Simulation summary

The (Hᵢ–Hᵢ) defect complex in zinc telluride (No. 216) (charge 0, nearly D2d symmetry, local vibrational mode: the highest of 4, mainly a stretch of H-H) was studied in DFT (r2SCAN), where its anharmonic fundamental wavenumber (along this mode alone) equals 3960 cm-1, its anharmonic first-overtone wavenumber equals 7640 cm-1, its anharmonic fundamental wavenumber (with D in place of both H) equals 2858 cm-1, its anharmonic H/D wavenumber ratio equals 1.385 and its anharmonic change of the wavenumber (from the harmonic one) equals -6.4 %.
Within PBE0-D3(BJ)//ωB97X-D3(BJ), the gas-phase dissociative ionization e⁻ + YPhCl2 → YPhCl + Cl⁺ + 2 e⁻ (remark: not checked against measurements) is found to have a thermochemical threshold energy at 0 K of 18.26 eV.
Within DFT (r2SCAN), an O atom (bonded to 2 Ga and 2 Zn; 3.97 Å from the defect) at an O vacancy holding two H (charge +2; as one H on metal and a hydroxyl; the missing O was bonded to 3 Ga; nearest metals Ga at 1.9 Å, Ga at 2.0 Å, Ga at 2.1 Å, Zn at 3.0 Å and Ga at 3.1 Å) in amorphous Ga-Zn oxide (Ga:Zn = 5:1) (remark: not checked against measurements; a learned potential made the glass; without the cell's charged background, about 0.2 eV higher per unit of positive charge; with the core hole its sign may differ) is found to have an initial-state O 1s binding-energy shift (relative to its element's mean in the defect-free film) of 0.13 eV and an initial-state O 1s binding-energy shift (relative to the same atom without the defect) of 0.04 eV.
Within HSE06 + one-dimensional multiphonon theory, the (Si_{Hf}–W_{Hf}) defect complex in monoclinic hafnium dioxide (net magnetization 0 μB (q = +2), 1 μB (q = +1)) (remark: other routes probably dominate; such values missed their lab check badly, and real capture can be far faster) is found to have a direct multiphonon capture cross-section at 300 K (electron capture at charge +2) of 2.9e-19 cm², a direct multiphonon capture cross-section at 150 K (electron capture at charge +2) of 1.2e-19 cm², a direct multiphonon capture cross-section at 450 K (electron capture at charge +2) of 1.3e-18 cm², a direct multiphonon capture coefficient at 300 K (electron capture at charge +2) of 2.7e-12 cm³/s and an activation energy of the capture cross-section near 300 K (electron capture at charge +2) of 0.08 eV.
Within DFT-PBEsol, randomly placed interstitial O atoms in Mo3Si (Pm-3n) (3.1 per 100 lattice sites) (remark: the interstitials may not be on their most stable site) is found to have a typical distance from O to the nearest O of 4.11 Å, a typical distance from O to the nearest Si of 1.68 Å, a typical distance from O to the nearest Mo of 2.03 Å, a typical distance from Si to the nearest Si of 4.15 Å, a typical distance from Si to the nearest Mo of 2.67 Å and a typical distance from Mo to the nearest Mo of 2.43 Å.
Within hybrid DFT (HSE06), the (As_{Ga}–Ga_{As}) defect complex in zinc-blende gallium(III) arsenide (charge -1, spin 1/2, about C3v symmetry, nucleus: Ga with 1 Ga at 2.39 Å and 3 As at 2.47 to 2.50 Å, 4.63 Å from the atom with the most spin, mean of 3 alike) (remark: this charge is never the stable one; rough, as it's sensitive to the k-mesh; the isotropic part lacks core polarization) is found to have an isotropic ⁶⁹Ga hyperfine coupling a of -9.34 MHz and an axial ⁶⁹Ga hyperfine coupling b (A∥ = a + 2b) of 0.47 MHz.
Be on Si's site next to Ge on Si's site in 4H-SiC (P63mc) (4H polytype, charge -1, spin 1/2, on the hexagonal site of Si and the hexagonal site of Si, about C1 symmetry, nucleus: C with 1 Be at 1.83 Å, 2 Si at 1.84 Å and 1 Ge at 1.94 Å, 3.11 Å from the atom with the most spin) was studied in hybrid DFT (HSE06), where its isotropic ¹³C hyperfine coupling a equals 22.3 MHz, its axial ¹³C hyperfine coupling b (A∥ = a + 2b) equals 8.62 MHz, its net spin on the atom (in its Voronoi cell) equals 0.081 electrons, its net s spin on the atom (in its PAW sphere) equals 0.005 electrons and its net p spin on the atom (in its PAW sphere) equals 0.047 electrons.
A Ga atom (bonded to 5 O; 2.46 Å from the defect) at interstitial H (charge +1; as a hydroxyl; nearest metals Ga at 2.5 Å, Ga at 2.5 Å, Ga at 2.7 Å, Ga at 2.9 Å and Ga at 3.1 Å) in amorphous-phase Ga₂O₃ was studied in DFT (r2SCAN) (remark: such values missed their lab check; a learned potential made the glass), where its quadrupole coupling C_Q of ⁷¹Ga equals 7.2 MHz and its field-gradient asymmetry η equals 0.64.
The band of the Mo-N stretch of N bonded to C and Mo (mixed with the C-N stretch of N bonded to C and Mo; bend of NH bonded to Mo and Si; one mode per cell) at the reacting site after the step N-H* + Mo(NtBu)2(NMe2)2 → N-Mo(NtBu)2(NMe2)* + HNMe2 on β-Si₃N₄(0001) with surface densities of 6.0 nm⁻² for NH₂ and 6.0 nm⁻² for NH (1.5 nm² per periodic cell) was studied in rev-vdW-DF2 (remark: the product may have lower forms), where its mean length of the stretching bonds equals 1.781 Å.
the dipolar dissociation (DD) of an isolated MoF₅(NiPr₂) molecule by electron impact to give MoF₅⁻ and isomerized NiPr₂⁺ was studied in B2GP-PLYP-D3(BJ)//ωB97X-D3(BJ) (remark: not checked against measurements), where its thermochemical threshold energy at 0 K equals 3.73 eV.
An In atom (neighbours O at 2.08, 2.15, 2.24 and 2.31 Å; H at 1.76 Å; nearest metal Zn at 2.95 Å; 1.76 Å from the defect) at interstitial H (charge -1; as H on metal; nearest metals In at 1.8 Å, Zn at 2.5 Å, Zn at 2.6 Å, Zn at 2.7 Å and Zn at 3.2 Å) in amorphous indium-zinc oxide (1:3 In:Zn) was studied in LAK on r2SCAN geometries (remark: such values missed their lab check, which had only other elements; a learned potential made the glass; usually not the lowest form at this charge), where its quadrupole coupling C_Q of ¹¹⁵In equals -302 MHz and its field-gradient asymmetry η equals 0.53.
Within r2SCAN+rVV10, the band of the bend of OH bonded to three Al (the 2nd highest in wavenumber of 4 such; one mode per cell) at the reacting site after the step O-H* + HfCl4 → O-HfCl3* + HCl on hydroxylated α-Al2O3(1-102), with 4.1 terminal OH and 4.1 bridging OH per nm² (1.2 nm² cell) (remark: not checked against measurements; the product may have lower forms) is found to have an infrared intensity (per cell, field normal to the surface) of 7.3 km/mol.
An O atom (bonded to 1 Ga and 2 Zn; 3.36 Å from the defect) at an O vacancy holding two H (charge 0; as two H on metals; the missing O was bonded to 2 Ga and 1 Zn; nearest metals Ga at 1.7 Å, Ga at 2.9 Å, Ga at 3.1 Å, Zn at 3.6 Å and Ga at 3.7 Å) in amorphous gallium-zinc oxide (1:1 Ga:Zn) was studied in DFT (r2SCAN) (remark: such values missed their lab check; a learned potential made the glass; includes a lasting rearrangement of the glass), where its quadrupole coupling C_Q of ¹⁷O equals 5.15 MHz and its field-gradient asymmetry η equals 0.45.
Within DFT (r2SCAN), a Si dangling bond (backed by three Si) with B in place of the Si near the interface of HfSiO4 on Si(001) (0.6 Å into the Si from interface 2, the lower (001) face of Si against HfSiO4) (remark: one site in one model; the same calculation in HSE06 missed its lab check) is found to have a transition level above valence band of Si (0/-1) of 0.72 eV.
Within transition-state theory with Eckart tunneling on ωB97M-V//ωB97X-D3(BJ), the gas-phase conversion of CoCl₂ to Co(SiH₃)Cl via silylation by Si₂H₆ with release of SiH₃Cl (remark: not checked against measurements) is found to have a log10 of the reaction probability per collision (100 °C, high-pressure limit) of -15.7, a log10 of the reaction probability per collision (200 °C, high-pressure limit) of -13.2, a log10 of the reaction probability per collision (300 °C, high-pressure limit) of -11.6 and a log10 of the reaction probability per collision (400 °C, high-pressure limit) of -10.4.
Within CCSD(T)//ωB97X-D3(BJ), the homogeneous gas-phase protolytic reaction between Al(CH₃)₂Cl and HBr producing Al(CH₃)BrCl and CH₄ (remark: the same calculation in ωB97M-V missed its lab check on activation energies; its basis overbinds saddles with such heavy atoms, so the barrier is probably too low) is found to have an activation enthalpy at 298 K (from separated reactants, singlet path) of 11.2 kJ/mol.
An O atom (bonded to 2 Ga and 2 Zn; 3.22 Å from the defect) at an O vacancy holding one H (charge -1; as H on metal; the missing O was bonded to 2 Ga and 1 Zn; nearest metals Ga at 1.5 Å, Ga at 1.6 Å, Zn at 2.0 Å, Ga at 3.5 Å and Zn at 3.5 Å) in amorphous multicomponent oxide with In, Ga and Zn cations in a mole ratio of 1:3:2 was studied in HSE06 on r2SCAN geometries (remark: such values missed their lab check; a learned potential made the glass; metals trap two of the electrons, and in HSE06 such forms are almost never as stable as charge +1), where its quadrupole coupling C_Q of ¹⁷O equals 2.40 MHz.
Within rev-vdW-DF2, subsurface interstitial C under the ferromagnetic Co(0001) surface (2.1 C atoms/nm², most stable site up to 2.15 Å deep) is found to have a largest displacement of a host atom of 0.20 Å and a strain energy of the host lattice of 0.60 eV.
an O vacancy with added NH near the interface of amorphous HfO₂ on amorphous In₂O₃ (in the amorphous HfO₂, 0.0 Å away from interface 1) was studied in hybrid DFT (HSE06) (remark: one site in one model; a metastable level; the glass itself may hold the carrier; the passivant doesn't stay bonded at the defect; the defect moves or rebonds away from this site; a nearby site is lower; a lower state of another sort isn't counted; includes a wider rearrangement of the stack; its depth differs with its charge; this method missed its lab check), where its transition level above valence band of amorphous In2O3 (+4/+3) equals 1.17 eV.
Within r2SCAN molecular dynamics, one impact of a neutral 50 eV Ar atom on AlN(0001) with every top Al capped, three quarters by NH₂ and one quarter by NH₃ (incident along the surface normal, path 0.88 Å from H at 0.5 Å above the top and 0.77 Å from H at 0.3 Å above the top, substrate at 0 K, depths relative to the highest host atom, positive downward) (remark: one trajectory, not a mean) is found to have a gain in potential energy (at 250.6 fs) of 23.69 eV and a gain in potential energy (at 290.9 fs) of 18.43 eV.
Within B3LYP-D4/C-PCM, the second intermediate in the aqueous cleavage of the Ge-O bond of Ge(OH)F2-OSiH3 (a cluster model of SiGe's oxide) by F⁻ (3 further explicit waters, etchant at 1 mol/L, associative path; at this point: adduct) is found to have a Ge-O distance (bond to the leaving group) of 1.791 Å.
Within RPBE ΔSCF on r2SCAN+rVV10 geometries, a surface Ta atom (bonded to 10 Ta, and to O of the adsorbate; level with the adsorbate-free surface's top heavy atom; one of 5 alike) beside reacted O3 (split into 3 × O (on Ta)) on clean (110) surface of tantalum (adsorption density 0.81 nm⁻²) (remark: other products may be lower) is found to have a core-level Ta 4f7/2 binding energy (from the Fermi level, calibrated to one measured line) of 22.28 eV and a core-level Ta 4f7/2 binding-energy shift (relative to the substrate's own line) of 0.71 eV.
Within ωB97X-D3(BJ), the gas-phase protolysis RuCl2(CO)3 + CH3OH → Ru(CH3O)Cl(CO)3 + HCl is found to have a Ru-O distance (new bond in the first product) of 1.91 Å, a Ru-O Mayer bond order (new bond in the first product) of 0.76, a Hirshfeld charge on the Ru in the first product of 0.41 e, a H-Cl distance (new bond in the second product) of 1.28 Å and a H-Cl Mayer bond order (new bond in the second product) of 0.99.
individual Mg atom on a free-standing 1H-MoTe₂ membrane with a single-atom Mo vacancy was studied in RPBE on r2SCAN+rVV10 geometries (remark: not checked against measurements; leaving the opening costs more), where its barrier to pass through the sheet from where it lands equals 0.00 eV.
Within G₀W₀@r2SCAN + r2SCAN relaxation energies, a Moᵢ center in magnesium zinc selenide MgZn₇Se₈ (No. 216) (atomically ordered alloy) (remark: a lower state may be missing; less sure for a partly filled d or f shell; the host's gap may be too narrow; a doubtful quasiparticle; not converged with the cell's size; not checked against measurements) is found to have a transition level above valence band (+1/0) of 2.49 eV.
Within HISS, H at an interstitial site in amorphous In-Al-Zn oxide (In:Al:Zn = 3:1:2 at. ratio) (154-atom supercell, sample 1, EF at the CBM, referenced to ½H₂) (remark: a learned potential made the glass; the activation energy is too high, to judge by measurements on In-Ga-Zn oxides) is found to have a lowest formation energy plus long-range migration barrier (charge +1) of 0.68 eV.
the step in which adsorbed AlI₂ and adsorbed NiCl₂ react to give adsorbed AlClI₂ and adsorbed NiCl on Al-terminated NiAl(100) was studied in rev-vdW-DF2 (remark: this method missed its lab check; an adsorbate has partly split), where its activation barrier from the separately adsorbed reactants equals 0.41 eV.
Within HSE06 on r2SCAN geometries, an In atom (neighbours O at 2.00, 2.06, 2.08 and 2.09 Å; nearest metal Zn at 3.03 Å; 2.82 Å from the defect) at an O vacancy with one H 3.5 Å away (charge 0; as H on metal; the missing O was bonded to 3 In; the metals nearest to the vacant site are In at 2.0 Å, In at 2.3 Å, In at 2.5 Å, In at 2.8 Å and Zn at 3.4 Å) in amorphous multicomponent oxide with In, Ga and Zn cations in a mole ratio of 5:1:6 (remark: a learned potential made the glass; it may ionize in a larger cell; this form is never the stable one in HSE06) is found to have a net s spin on the atom (in its PAW sphere) of 0.002 electrons, a net p spin on the atom (in its PAW sphere) of 0.001 electrons and a net d spin on the atom (in its PAW sphere) of 0.002 electrons.
an isolated Nb adatom on the bare GaN(101̄0) surface was studied in rev-vdW-DF2 (remark: the same calculation in r2SCAN+rVV10 missed its lab check on barriers; the adatom is metastable, as it's lower once it enters or rearranges the surface; assumes that the spin changes freely along the path), where its hopping diffusion barrier in the easiest direction equals 1.574 eV and its hopping diffusion barrier in the second easiest direction equals 3.899 eV.
Within r2SCAN ΔSCF on r2SCAN+rVV10 geometries, a Cl atom (in Cl2HSi; bonded to Si; one of 2 alike) of reacted SiH2Cl2 (split into Cl2H2OSi (with OH from the slab, with no bond to the surface) and H (on Ge)) on Ge(100)-2×1 surface saturated with H–Ge–Ge–OH dimers, all oriented the same way within a row (adsorption density 0.78 nm⁻²) (remark: not checked against measurements; other products may be lower) is found to have a core-level Cl 2p3/2 binding-energy shift (relative to Cl bonded to Si in gaseous SiH2Cl2) of -1.55 eV, an initial-state part of the Cl 2p3/2 shift (relative to Cl bonded to Si in gaseous SiH2Cl2) of -0.20 eV and a final-state (screening) part of the Cl 2p3/2 shift (relative to Cl bonded to Si in gaseous SiH2Cl2) of -1.35 eV.
A loss peak (mostly the bend of OH bonded to Si) in the infrared difference spectrum (after less before, reacting groups only, field normal to the surface, 20 cm-1 line width) of the step (O)2Hf(NEtMe)2* + H2O → (O)2Hf(NEtMe)(OH)* + HNEtMe (earlier: Hf(NEtMe)4 binds at O-H and loses NEtMe as HNEtMe, then the grafted group loses NEtMe as HNEtMe to another O-H) on a-SiO₂ with 4.1 surface OH sites per nm² (1.5 nm² per periodic cell) was studied in r2SCAN+rVV10 (remark: such values missed their lab check in r2SCAN+rVV10; one small patch, and a learned potential made the glass; the product may have lower forms), where its harmonic wavenumber equals 1090 cm-1.
Within PBE0-D3(BJ)/SMD//B3LYP-D4 with 12 explicit outer waters, H⁺ release from [Fe(C₃H₄N₂)₂(H₂O)₄]³⁺ to form [Fe(C₃H₄N₂)₂(OH)(H₂O)₃]²⁺ in aqueous solution (ligand, in any protonation state: pyrazole) (remark: the same calculation in ωB97M-V/SMD missed its lab check; the method's mean absolute error on like measurements is 2.2 log units) is found to have a pKa at 25 °C of 0.8.